[DFT-r2SCAN] triclinic La3GdN4 (P1): net magnetic moment μ = 0.88 Bohr magnetons per atom
[r2SCAN+rVV10] triclinic C18H9Cl3FeI2 (P-1): mean net atomic charge of Fe from Bader analysis = 0.84 e, mean net atomic charge of C from Bader analysis = -0.08 e, mean net atomic charge of H from Bader analysis = 0.08 e, mean net atomic charge of I from Bader analysis = 0.21 e, mean net atomic charge of Cl from Bader analysis = -0.20 e